In₆RhNiBa₂ in R3̄m was studied in r²SCAN, where its unscreened plasma energy of free electrons equals 2.36 eV, its least unscreened plasma energy over polarisations equals 2.27 eV, its lowest plasmon equals 10.95 eV, its plasmonic quality −ε1/ε2 at 633 nm equals 0.23, its sunlight absorbed by an opaque piece equals 41 % and its daylight through a 10 nm film equals 22 %. Ni₂₁W₂B₆ in Fm3̄m was studied in r²SCAN, where its unscreened plasma energy of free electrons equals 2.33 eV, its lowest plasmon equals 22.12 eV, its plasmonic quality −ε1/ε2 at 633 nm equals 0.14, its sunlight absorbed by an opaque piece equals 39 %, its daylight through a 10 nm film equals 21 % and its mean interband ε2 from 800 to 2500 nm equals 48. YMg2P2 in P-3m1 was studied in r²SCAN, where its unscreened plasma energy of free electrons equals 3.94 eV, its least unscreened plasma energy over polarisations equals 0.77 eV, its lowest plasmon equals 15.52 eV, its interband onset equals 0.76 eV, its sunlight absorbed by an opaque piece equals 60 % and its daylight through a 10 nm film equals 71 %. In₂IrMg₈ in Immm was studied in r²SCAN, where its unscreened plasma energy of free electrons equals 5.12 eV, its least unscreened plasma energy over polarisations equals 4.99 eV, its lowest plasmon equals 11.89 eV, its plasmonic quality −ε1/ε2 at 633 nm equals 0.17, its sunlight absorbed by an opaque piece equals 33 % and its daylight through a 10 nm film equals 15 %. C14 Be₂V in P6₃/mmc was studied in r²SCAN, where its unscreened plasma energy of free electrons equals 2.88 eV, its least unscreened plasma energy over polarisations equals 2.81 eV, its lowest plasmon equals 20.54 eV, its plasmonic quality −ε1/ε2 at 633 nm equals 0.09, its sunlight absorbed by an opaque piece equals 39 % and its daylight through a 10 nm film equals 18 %. Al₉Pd₂Ba₃ in Immm was studied in r²SCAN, where its unscreened plasma energy of free electrons equals 3.32 eV, its least unscreened plasma energy over polarisations equals 3.02 eV, its lowest plasmon equals 11.63 eV, its sunlight absorbed by an opaque piece equals 44 %, its daylight through a 10 nm film equals 22 % and its width of hyperbolic range equals 0.00 eV. Mg4IrPd2 in R-3m was studied in r²SCAN, where its unscreened plasma energy of free electrons equals 4.89 eV, its least unscreened plasma energy over polarisations equals 4.73 eV, its lowest plasmon equals 12.42 eV, its plasmonic quality −ε1/ε2 at 633 nm equals 0.64, its sunlight absorbed by an opaque piece equals 34 % and its daylight through a 10 nm film equals 30 %. BiRh₂Mg in I4/mmm was studied in r²SCAN, where its unscreened plasma energy of free electrons equals 4.62 eV, its least unscreened plasma energy over polarisations equals 3.01 eV, its lowest plasmon equals 6.06 eV, its plasmonic quality −ε1/ε2 at 633 nm equals 0.07, its sunlight absorbed by an opaque piece equals 43 % and its daylight through a 10 nm film equals 24 %. Al₄NiThSi₂ in P4/mmm was studied in r²SCAN, where its unscreened plasma energy of free electrons equals 4.64 eV, its least unscreened plasma energy over polarisations equals 4.12 eV, its lowest plasmon equals 15.80 eV, its sunlight absorbed by an opaque piece equals 39 %, its daylight through a 10 nm film equals 17 % and its width of hyperbolic range equals 0.00 eV. Cu₂PSe₄ in I4̄2m was studied in r²SCAN, where its unscreened plasma energy of free electrons equals 2.40 eV, its lowest plasmon equals 18.37 eV, its sunlight absorbed by an opaque piece equals 72 %, its daylight through a 10 nm film equals 66 %, its width of hyperbolic range equals 0.00 eV and its mean interband ε2 from 800 to 2500 nm equals 3.9. Within r2SCAN+U, Ni₄ZnCu₃O₁₂ in Im3̄ is found to have a unscreened plasma energy of free electrons of 2.60 eV, a lowest plasmon of 7.28 eV, a sunlight absorbed by an opaque piece of 60 %, a daylight through a 10 nm film of 52 % and a mean interband ε2 from 800 to 2500 nm of 16. Al₃Sc in I4/mmm was studied in r²SCAN, where its unscreened plasma energy of free electrons equals 4.96 eV, its least unscreened plasma energy over polarisations equals 4.72 eV, its lowest plasmon equals 15.51 eV, its sunlight absorbed by an opaque piece equals 39 %, its daylight through a 10 nm film equals 15 % and its width of hyperbolic range equals 0.00 eV. Within r²SCAN, PdIr₃Ca₂As₄ in P4̄m2 is found to have a unscreened plasma energy of free electrons of 3.92 eV, a least unscreened plasma energy over polarisations of 2.23 eV, a lowest plasmon of 18.33 eV, a plasmonic quality −ε1/ε2 at 633 nm of 0.52, a sunlight absorbed by an opaque piece of 43 % and a daylight through a 10 nm film of 45 %. CaRh3Sn2 in P6/mmm was studied in r²SCAN, where its unscreened plasma energy of free electrons equals 4.91 eV, its least unscreened plasma energy over polarisations equals 2.74 eV, its lowest plasmon equals 14.16 eV, its plasmonic quality −ε1/ε2 at 633 nm equals 0.72, its sunlight absorbed by an opaque piece equals 39 % and its daylight through a 10 nm film equals 37 %. Ba2PdCuBi2 in P-6m2 was studied in r2SCAN+rVV10, where its unscreened plasma energy of free electrons equals 3.01 eV, its least unscreened plasma energy over polarisations equals 0.25 eV, its lowest plasmon equals 10.25 eV, its sunlight absorbed by an opaque piece equals 58 %, its daylight through a 10 nm film equals 36 % and its width of hyperbolic range equals 0.29 eV. Within r²SCAN, In₄Hf₂Y in I4/mmm is found to have a unscreened plasma energy of free electrons of 3.67 eV, a least unscreened plasma energy over polarisations of 3.22 eV, a lowest plasmon of 13.28 eV, a sunlight absorbed by an opaque piece of 46 %, a daylight through a 10 nm film of 24 % and a width of hyperbolic range of 0.00 eV. Within r2SCAN+rVV10, Ba₃N₂ in P3̄m1 is found to have a unscreened plasma energy of free electrons of 1.38 eV, a least unscreened plasma energy over polarisations of 0.48 eV, a lowest plasmon of 8.50 eV, a sunlight absorbed by an opaque piece of 70 %, a daylight through a 10 nm film of 64 % and a width of hyperbolic range of 0.01 eV. AlAu₂Ba in Pnma was studied in r²SCAN, where its unscreened plasma energy of free electrons equals 3.19 eV, its least unscreened plasma energy over polarisations equals 2.56 eV, its lowest plasmon equals 9.95 eV, its plasmonic quality −ε1/ε2 at 633 nm equals 0.40, its sunlight absorbed by an opaque piece equals 40 % and its daylight through a 10 nm film equals 33 %. Within r2SCAN+rVV10, BiEr in Fm3̄m is found to have a unscreened plasma energy of free electrons of 2.37 eV, a lowest plasmon of 13.15 eV, a sunlight absorbed by an opaque piece of 58 %, a daylight through a 10 nm film of 31 % and a mean interband ε2 from 800 to 2500 nm of 9.1. Within r²SCAN, BiZr₆Sb in Pm3̄ is found to have a unscreened plasma energy of free electrons of 4.04 eV, a lowest plasmon of 17.20 eV, a plasmonic quality −ε1/ε2 at 633 nm of 0.11, a sunlight absorbed by an opaque piece of 40 %, a daylight through a 10 nm film of 25 % and a mean interband ε2 from 800 to 2500 nm of 37. Within r²SCAN, Pd₂YP₂ in P4/nmm is found to have a unscreened plasma energy of free electrons of 4.16 eV, a least unscreened plasma energy over polarisations of 2.77 eV, a lowest plasmon of 17.97 eV, a sunlight absorbed by an opaque piece of 44 %, a daylight through a 10 nm film of 30 % and a width of hyperbolic range of 0.00 eV. Within r²SCAN, Ga₂PdRh in C2/m is found to have a unscreened plasma energy of free electrons of 4.74 eV, a least unscreened plasma energy over polarisations of 3.89 eV, a lowest plasmon of 18.62 eV, a plasmonic quality −ε1/ε2 at 633 nm of 0.02, a sunlight absorbed by an opaque piece of 42 % and a daylight through a 10 nm film of 28 %. Zn₉Cu₂La in I4₁/amd was studied in r²SCAN, where its unscreened plasma energy of free electrons equals 3.78 eV, its least unscreened plasma energy over polarisations equals 3.20 eV, its lowest plasmon equals 12.45 eV, its plasmonic quality −ε1/ε2 at 633 nm equals 0.27, its sunlight absorbed by an opaque piece equals 34 % and its daylight through a 10 nm film equals 14 %. Ga₂RuSr in R3̄m was studied in r²SCAN, where its unscreened plasma energy of free electrons equals 4.52 eV, its least unscreened plasma energy over polarisations equals 1.31 eV, its lowest plasmon equals 4.18 eV, its width of clear window above plasmon equals 0.00 eV, its plasmonic quality −ε1/ε2 at 633 nm equals 0.82 and its sunlight absorbed by an opaque piece equals 40 %.